Computed values

When GaAl4Sb4As (space group Imm2, No. 44) is calculated with PBEsol, the reciprocal of the direction-averaged inverse hole effective mass is 0.146 m_0, the arithmetic mean of the Voigt and Reuss shear moduli is 30.98 GPa, the VRH-averaged elastic modulus E is 78.55 GPa, the νH is 0.268 and the calculated Vickers hardness (empirical relation) is 4.678 GPa.
We ran r2SCAN+D3(BJ) on La2RbCsO4 (space group P-6m2, No. 187) and found that its reciprocal of the direction-averaged inverse hole effective mass is 1.612 m_0.